Calculated properties

formula	space group	case	functional	remark	result
Ga2InN3	Cmc2_1	-1.5% uniaxial deformation along [100]	HSE06@PBE	-	computed Eg 1.93 eV
W2TeO9	Cmmm	-	LDA	doubtful	me* 0.23 m₀
SnBaS2	P2_1/c	+2% uniaxial deformation along [010]	rev-vdW-DF2	-	harmonic mean of the directional hole effective masses 0.462 m₀
Ge5Sn7	P3m1	-	r2SCAN	-	K0 51 GPa
Sn2PtSc	P4/mmm	lattice parameters set to LuPtSn2 values	PBEsol	-	computed Eg 0.00 eV
Cs6OI4	R-3c	-	PBE	-	cell volume per atom 53.1 Å^3/atom
Ga2SeS	P-3m1	-	PET-OMAD-S+D3(BJ) (machine-learned potential)	-	cell volume per atom 21.5 Å^3/atom
MoZr2HfC2N2	Cm	biaxially strained by +2.25% in the (001) plane, cell otherwise fixed	revTPSS	-	mean density of states in a window of roughly ±0.2 eV centred on EF 0.499 states/eV per atom